| Formula | Case | Method | Remark | Ga 2p3/2 XPS binding energy on the vacuum scale with single-line experimental calibration [eV] |
|---|---|---|---|---|
| amorphous InGaZnO4 with 6.9 OH groups/nm² | surface Ga atom (bonded to 5 O; 1.8 Å below the surface's top heavy atom) | HSE06 ΔSCF on r2SCAN+rVV10 geometries | its lab check passed, but had no case like this; one small patch, and a learned potential made the glass; the surface is metastable, as it has a lower form; its calibration, in a metal, may not carry over | 1122.42 |